Computed values

macedonite (PbTiO₃) by GLLB-SC -> hole eff. mass (directional harmonic avg.) 0.596 m_e
PbSnZr₂O₆ [R3m, rhombohedral] by DFT (PBE) (remark: doubtful) -> hole eff. mass (directional harmonic avg.) 0.995 m_e
Al₂Cd [I4/mmm, tetragonal] by DFT (PBE) -> average volume per atom 18.9 Å³/atom
Ge2SeTe, sheet, +3% biaxial strain in its plane by rev-vdW-DF2 -> electron affinity (EA) 3.99 eV